Calculated properties

Q: What does HSE06@PBE give for spinel MgGa2O4 (Fd-3m) (-1% biaxial strain in the (001) plane)?
A: The calculated band gap is 5.02 eV.

Q: What does PBEsol give for InAlPAs (Pmm2) (+3.6% shear strain between [100] and [010])?
A: The calculated band gap is 0.73 eV.

Task: estimate the GW (G0W0@PBE) result for ordered Hf$_{0.5}$Zr$_{0.5}$O$_2$ (P$\bar{4}$m2, no. 115) (P = 12 GPa).
Answer: calculated band gap 5.86 eV

Task: estimate the PBEsol+D3(BJ) result for a two-dimensional (2D) nanosheet of ordered GaTe$_{0.5}$Se$_{0.5}$.
Answer: calculated band gap 1.28 eV

Task: estimate the SCAN result for RhNiCu (I4mm, no. 107).
Answer: calculated band gap 0.00 eV

Q: What does GLLB-SC give for Cd2Zn2Se3Te (Pmm2) (+2.4% shear strain between [001] and [010])?
A: The calculated band gap is 0.98 eV.

Q: What does PBEsol give for Sn$_2$GeSiO$_8$ (I$\bar{4}$, no. 82)?
A: The calculated band gap is 1.62 eV.

In the lab, unstrained BaTiO3 (P4mm) shows a band gap of 3.4 eV.
Task: estimate the PBEsol result for tetragonal BaTiO3 (P4mm) (+1% uniaxial strain along [001]).
Answer: calculated band gap 1.79 eV

Q: What does rSCAN give for LiAl$_3$ (P6$_3$/mmc, no. 194)?
A: The calculated band gap is 0.00 eV.

Q: What does LAK give for Mo$_3$Fe$_3$Al$_2$C$_2$ (P$\bar{4}$m2, no. 115) (P = 8 GPa)?
A: The calculated band gap is 0.00 eV.

Experiment gives Ga2S3 (Cc) at ambient pressure a band gap of 3.2 eV.
Q: What does LDA give for Ga2S3 (Imm2) (at 2 GPa)?
A: The calculated band gap is 1.48 eV.

Task: estimate the GW (G0W0@PBEsol) result for KZnP (P6$_3$/mmc, no. 194) ((0001)-plane biaxial strain: +2%, cell clamped out of plane).
Answer: calculated band gap 1.32 eV

Task: estimate the GW (G0W0@PBE) result for ScGaN2 (R-3m) (+1% biaxial strain in the (10-10) plane).
Answer: calculated band gap 2.58 eV

Task: estimate the r2SCAN result for ScIn$_2$GaN$_4$ (Cm, no. 8) (with the lattice vectors of AlIn$_2$GaN$_4$).
Answer: calculated band gap 1.38 eV

Q: What does LDA give for Ga$_3$B$_3$N$_5$As (P3m1, no. 156)?
A: The calculated band gap is 0.00 eV.

Q: What does HSE06 give for Ga2AlAsSb2 (P3m1)?
A: The calculated band gap is 0.00 eV.